Formula, Case, Method, Remark, Arithmetic mean of the Cl-La ICOHP over added Cl atoms bonded to 1 La [eV], Mean chlorine–lanthanum bond order (ICOBI) for added chlorine bound to 1 La
"a rearranged form of hydroxylated hexagonal La2O3(0001), with OH, after adsorbing 0.8 HCl per nm²", 1.20 nm² cell, r2SCAN+rVV10, from a provisional projection, -2.44, 0.39